adsorbed OH on Mo(110) with preadsorbed CO at 10.7 per nm², 1.12 nm² cell by rev-vdW-DF2 (remark: this method missed its lab check on clean surfaces) -> energy of formation from H2O(g) and H2(g) -0.91 eV, shift in adsorption energy vs. the clean surface (positive if weaker) 0.51 eV